Within optB86b-vdW, PBr2 [P-1, #2] is found to have a calculated band-gap energy of 2.0 eV.

Se (elemental selenium) [C2221, #20] (ε = +1% along [100], all other strain components zero) was studied in rev-vdW-DF2, where its average nearest-neighbor distance ⟨dNN⟩ equals 2.305 angstrom, its min. Se–1NN distance equals 2.305 angstrom and its d_max from Se to its first coordination shell equals 2.519 angstrom.

LiZrCoSi [F-43m, #216] (in the LiZrIrSi lattice) was studied in PBEsol, where its average nearest-neighbor distance ⟨dNN⟩ equals 2.665 angstrom and its ⟨d⟩ from the Co site to its 8 NNs equals 2.665 angstrom.

Within SevenNet-l3i5 (machine-learned potential), PtAgF6 [P-31c] is found to have a bulk modulus K of 22 GPa.

Rb2CdPbTe4 [P42/mcm, #132] was studied in PET-OMat-S (machine-learned potential), where its formation enthalpy equals -0.5 eV/atom.

Within LDA, Ni2ZnSi2 [C2/m] is found to have a density of states within about 0.2 eV of the Fermi energy of 0.309 states/eV per atom.

Within LDA, CaAlBr6 [Fm-3m, #225] is found to have a volume of 35 Å³ per atom.

Ag3HgSe2 [R32, #155] was studied in SevenNet-l3i5 (machine-learned potential) (remark: doubtful: it relaxed to a cell whose proportions differ from the given one's by over 8%), where its min. optical phonon freq. at Γ (imag. as negative) equals 30.01 cm⁻¹.

V2Al [I4/mmm, #139] (in the Nb2Al lattice) was studied in r²SCAN, where its stiffness matrix element C13 equals 29.29 GPa, its stiffness matrix element C33 equals 117.9 GPa, its stiffness matrix element C44 equals 66.97 GPa, its VRH Poisson's ratio equals 0.155, its polycrystalline longitudinal elastic wave velocity vl equals 5.390 km/s and its shear sound speed (polycrystalline) equals 3.445 km/s.

AuAgPd2In2 [P3m1] (+2% biaxial strain in the (0001) plane) was studied in r²SCAN, where its a-axis lattice constant equals 4.695 angstrom, its c-axis length equals 5.646 angstrom, its mass per unit volume equals 11.51 g cm⁻³, its average nearest-neighbor distance ⟨dNN⟩ equals 2.797 angstrom, its min. Pd–1NN distance equals 2.788 angstrom and its d_max from Pd to its first coordination shell equals 3.397 angstrom.

Fe2Au6Li [C2/m] (on the lattice of Fe2Au6Cu) was studied in PBEsol, where its density of states within about 0.2 eV of the Fermi energy equals 0.828 states/eV per atom, its spin polarisation near the Fermi level equals -67.39 % and its maximum spin magnetic moment on a single atom equals 3.063 μ_B.

Ag2NiGeSe4 [Pmn21, #31] was studied in PBEsol, where its calculated band-gap energy equals 0.0 eV.